Simulation summary

DD-RSH-CAM gives Sr incorporated on the Sb sublattice (SrSb) in orthorhombic antimony selenide (substitutional on Wyckoff letter c (multiplicity 4), selenium coordination number 6, mean neighbour distance 2.95 Å) a distance from the Sr atom to its nearest neighbour, Se (charge +1) of 3.05 Å, a displacement of the Sr atom from the lattice site (charge +1) of 0.72 Å, a distance from the Sr atom to its nearest neighbour, Se (charge -1) of 3.07 Å and a displacement of the Sr atom from the lattice site (charge -1) of 0.44 Å.